DFT results

| compound | symmetry | system | method | remark | result |
|---|---|---|---|---|---|
| bixbyite In$_{2}$O$_{3}$ | - | nearest-neighbor H$_\text{i}$–N$_\text{O}$ pair, charge +1, spin 1/2, about C1 symmetry, nucleus: N with 4 In at 2.15 to 2.55 Å, part of the defect and with the most spin | r²SCAN on HSE06 geometries | this charge is never the stable one; in a test radical the isotropic part was over 25% off the all-electron value | ¹⁴N Fermi contact hyperfine constant 52.3 MHz; b(¹⁴N) in A∥ = a + 2b 36.9 MHz |
| H_i defect in amorphous In-Ga-Zn oxide, cation ratio In:Ga:Zn = 1:3:6 | - | H attached to Zn (1.81 Å) and a second Zn (1.83 Å), 2.18 Å from the closest O, charge state q = 0 | r2SCAN meta-GGA | a learned potential made the glass | net charge on H by Bader partitioning -0.17 e |
| 180° domain wall on (100) in polar orthorhombic (Pca21) Hf$_{0.5}$Zr$_{0.5}$O$_{2}$ | - | with the tetragonal pattern reversed and the polar layers in register, cations ordered in planes that alternate along c | r²SCAN+rVV10 | not checked against measurements | calculated band-gap energy (of a single domain, on the supercell's k-mesh) 4.51 eV; calculated band-gap energy (with the walls, on the supercell's k-mesh) 4.34 eV; valence band edge relative to the single-domain value 0.17 eV; change in conduction band minimum from the single-domain value 0.01 eV |
| the reaction CH2OH* → HCHO* + H* on Ru/Si-terminated CsCl-type RuSi(110) | - | - | r²SCAN+rVV10//rev-vdW-DF2 | not checked against measurements | Δ$_{r}$E for separately adsorbed species -0.12 eV |
| a-SiO$_{2}$ slab with 4.1 surface OH per nm² | - | inhibitor layer of 1,2,4-triazole (bound by triazole + OH* → C2H2N3* + H2O), supercell area 1.45 nm², surface density 0.7 molecules per nm² | r²SCAN+rVV10 | one patch of a glass that a learned potential made; the slab has a lower form; this layer may not form | fraction of surface area covered by the molecules' vdW spheres 0.13; widest opening diameter 11.6 Å; average adsorbate height above the surface (to the top atom of each molecule) 2.5 Å |
| gas-phase reaction SnH2Cl2 → SnHCl2 + H | - | - | a collision-limit estimate on CCSD(T)//PBE0-D3(BJ) | not checked against measurements | log10 of the upper limit to the high-pressure-limit rate constant (s⁻¹) at 200 °C -16.6; log10 of the upper limit to the high-pressure-limit rate constant (s⁻¹) at 300 °C -10.7; log10 of the upper limit to the high-pressure-limit rate constant (s⁻¹) at 400 °C -6.6 |
| HfZrO$_{4}$ | Pc, No. 7 | N$_\text{O}$, polar orthorhombic phase, Hf and Zr in alternate (001) planes, charge +2, spin 1/2, on the O site with 2 Hf and 1 Zr at a mean 2.11 Å, about C1 symmetry, nucleus: O with 2 Hf at 2.12 to 2.28 Å and 2 Zr at 2.16 to 2.20 Å, 2.52 Å from the atom with the most spin | HSE06 hybrid DFT | - | isotropic hyperfine interaction with the oxygen-17 nucleus -5.37 MHz; ¹⁷O dipolar hyperfine coupling T (A∥ = a$_{iso}$ + 2T) -2.48 MHz; e²qQ/h for ¹⁷O -1.51 MHz; asymmetry parameter η 0.62; local spin population from Voronoi analysis 0.012 electrons; s-projected spin magnetization within the atom's PAW sphere 0.001 electrons |
| O on B's site in free-standing monolayer h-BN | - | - | r²SCAN+rVV10 | the same atoms are lower as another defect; such values missed their lab check | (+/0) CTL above the VBM -0.24 eV; ε(+1/0) − E$_{vac}$ -6.28 eV; (0/-) CTL above the VBM 3.06 eV; ε(0/-1) − E$_{vac}$ -2.98 eV |
| amorphous In-Ga-Zn oxide (In:Ga:Zn = 2:2:1) | - | Zn atom (bonded to 4 O; 3.67 Å from the defect) at interstitial H (charge -1; as H on metal; nearest metals In at 1.8 Å, In at 2.1 Å, Ga at 3.3 Å, Zn at 3.4 Å and In at 3.6 Å) | LAK on r²SCAN geometries | such values missed their lab check; a learned potential made the glass; usually not the lowest form at this charge | ⁶⁷Zn NQCC (C_Q) 25.6 MHz |
| Si | - | nearest-neighbor O$_\text{i}$–Zn$_\text{Si}$ pair, charge -1, spin 1/2, about Cs symmetry, nucleus: Si with 4 Si at 2.35 to 2.36 Å, 7.27 Å from the atom with the most spin | r²SCAN on HSE06 geometries | - | local spin population from Voronoi analysis 0.035 electrons |
| CuAu-ordered GaAlAs2 | P-4m2 | Ti on Al's site, an ordered alloy, with the pure elements as reservoirs | rev-vdW-DF2 with HSE06 band edges | not checked against measurements | formation energy (E$_{F}$ = E$_{g}$/2) 1.07 eV; favored charge state for the Fermi level at the gap center 0.00 e |
| vacant O site in amorphous In–Ga–Zn oxide (In:Ga:Zn = 3:1:2) | - | structure 3, 168 atoms per cell | r2SCAN meta-GGA | a learned potential made the glass; not checked against measurements; corrected for the glass's own relaxation | effective long-range hopping barrier with the deepest site as energy zero, charge +2 1.35 eV |
| Ti at the metal/ceramic-type coincidence boundary joining Rh(111) to the Si-terminated (111) face of 3C-SiC | - | 0.75 nm² of interface per solute atom, surface cell ratio 4:3, relative rotation 30°, residual SiC strain 0.7% / 0.7% | DFT (PBEsol) | not checked against measurements; an idealized interface, with no sites tried inside the SiC | segregation energy at the most stable site, relative to a substitutional site in bulk Rh (negative = favorable segregation) -0.13 eV |
| baddeleyite (ZrO$_{2}$) | - | Si$_\text{Zr}$, charge +1, spin 1/2, about C1 symmetry, nucleus: Zr with 7 O at 2.08 to 2.19 Å, 2.08 Å from the atom with the most spin | r²SCAN on HSE06 geometries | the isotropic part is numerically unsure by about 3 MHz; the isotropic part lacks core polarization; in a test radical the isotropic part was over 25% off the all-electron value | a$_{iso}$(⁹¹Zr) 13.4 MHz |
| pristine Si$_{0.5}$Ge$_{0.5}$(100) with buckled dimers in a p(2×2) arrangement | - | F atom (bonded to C; one of 6 alike) of intact adsorbed hexafluoroacetylacetone (enol), surface coverage 0.82 nm⁻² | PBEsol ΔSCF on r²SCAN+rVV10 geometries | its lab check passed, but had no case like this; one random arrangement of the alloy | E$_{B}$(F 1s) (adsorbate-free surface E$_{vac}$ = 0, calibrated to one experimental line) 692.86 eV |
| non-crystalline InGaZnO$_{4}$ formed by cooling at 3 kelvin per picosecond | - | Zn atom (bonded to 4 O; 3.40 Å from the defect) at interstitial H (charge -1; as H on metal; nearest metals Zn at 1.7 Å, Ga at 1.8 Å, Ga at 3.0 Å, Zn at 3.3 Å and Ga at 3.3 Å) | r2SCAN meta-GGA | not checked against measurements; a learned potential made the glass; usually not the lowest form at this charge; includes a lasting rearrangement of the glass; without the cell's charged background, about 0.2 eV higher per unit of positive charge; with the core hole its sign may differ | initial-state contribution to the Zn 1s binding energy shift from the average over Zn atoms in the defect-free film 0.09 eV; Zn 1s BE shift (initial state only, same atom, defective minus pristine) -0.14 eV |